Computed values

Compound & Space group & Case & Functional & Formation energy of the most stable exchange antisite pair [eV] \\
\hline
BaHfSe$_3$ & Pnma & elements: metals & r²SCAN & 3.63 \\